First-principles data

Crystal, Case, Method, Remark, Result
single interstitial La atom in a-Ta₄N, "optimized from starting points in the largest free-volume pockets, avg. over sites", r²SCAN, not checked against measurements; a learned potential made the glass, dissolution energy relative to bulk La 2.08 eV
an Al dangling bond (backed by three N) with added NH2 near the interface of Si3N4 on the polar faces of Al0.25Ga0.75N, "0.7 Å into the Al0.25Ga0.75N from interface 1, the metal face, (0001), of Al0.25Ga0.75N against Si3N4", HSE06, one site in one model; shallow levels aren't counted; a lower structure may be missing; its depth differs with its charge, charge state stable throughout the band gap of Al₀.₂₅Ga₀.₇₅N 0.00 e
Si–C bond cleavage by aqueous F⁻ in the low-k organosilicate cluster model Si(OH)₃-CH₃, "associative pathway, 6 additional explicit waters, etchant concentration 1 mol/L", ωB97M-V/SMD//B3LYP-D4, this method missed its lab check, "ΔG_RC relative to isolated reactants (T = 25 °C) 9.4 kJ mol⁻¹; G_rel of the 1st TS (forming Si–F bond, 25 °C, zero at separated reactants) 45.9 kJ mol⁻¹; ΔG_IM relative to the sum of the isolated reactants (adduct intermediate, T = 25 °C) 40.5 kJ mol⁻¹; ΔG_TS2 relative to the free reactants (Si-C breaking with H transfer, T = 25 °C) 153.3 kJ mol⁻¹; Gibbs free energy change from the separated reactants to the product complex at 25 °C -77.2 kJ mol⁻¹"
polar orthorhombic (Pca21) ZrO2 with S on 1.56% of the anion sites, "stress-free, Zr32O63S cell, single domain, axis 1 the long one and 3 along the polarization as counted from fluorite", r2SCAN+rVV10, -, "frozen-ion piezoelectric constant e33 0.64 C/m²; e33, ionic part -2.35 C/m²; clamped-ion elastic constant C33 410 GPa"